First-principles data

InAs (F-43m) with P on 1.56% of the As sites (2.8×10²⁰ cm⁻³), periodic array of neutral dopants, at the undoped r2SCAN+rVV10 lattice, no spin-orbit coupling by r2SCAN meta-GGA (remark: not checked against measurements) → doping-induced valence band edge shift (aligned at the host cores) -0.005 eV, fraction of spectral weight preserved at the valence band edge 100 %, percentage contribution of phosphorus to the valence band maximum (VBM) 0.9 %, ΔE_CBM (doped minus undoped, host cores aligned) -0.001 eV, conduction-band-edge spectral weight after doping 100 %, P share of the CB edge 0.7 %
wurtzite CdSe (P63mc) with I on 2.78% of the Se sites (4.9×10²⁰ cm⁻³), periodic array of neutral dopants, at the undoped r2SCAN+rVV10 lattice, no spin-orbit coupling by HSE06 on r2SCAN geometries (remark: not checked against measurements) → doping-induced valence band edge shift (aligned at the host cores) -0.031 eV, fraction of spectral weight preserved at the valence band edge 96 %, percentage contribution of iodine to the valence band maximum (VBM) 0.7 %, ΔE_CBM (doped minus undoped, host cores aligned) -0.065 eV, conduction-band-edge spectral weight after doping 99 %, I share of the CB edge 0.8 %